Simulation summary

formula  symmetry  method  E$_{f}$ [eV atom⁻¹]  experiment
GeNb$_{2}$O$_{5}$S  Cc, monoclinic  r²SCANh  -2.21  -
Ga$_{3}$AlO$_{6}$  R3, rhombohedral  DFT (r2SCAN)  -2.36  -
LaPdSb  P6$_{3}$mc, hexagonal  DFT (r2SCAN)  -1.27  -
Ti$_{3}$Pt$_{2}$CuO  Fd$\bar{3}$m, cubic  DFT (r2SCAN)  -1.35  -
Ag3Cr7O12  P63/mcm  r²SCAN+U  -1.93  -
nitryl fluoride (NO$_{2}$F)  Fdd2, orthorhombic  r²SCAN+rVV10  -0.53  -
SrAcGaTiO$_{6}$  F$\bar{4}$3m, cubic  PBE0  -3.06  -
Rb4Pt3S5  P63/mcm  DFT (r2SCAN)  -0.97  -
CuBaAsSe₃  P3̄  r²SCAN+rVV10  -0.84  -
CdZnIn$_{4}$Sn$_{2}$As$_{8}$  P$\bar{4}$2m, tetragonal  rev-vdW-DF2  -0.17  -
HfGeTe  P4/nmm, tetragonal  r²SCAN+rVV10  -0.77  -
monoclinic lithium metaborate  -  r²SCAN+rVV10  -2.56  formation enthalpy = -246.7 kcal/mol (298 K)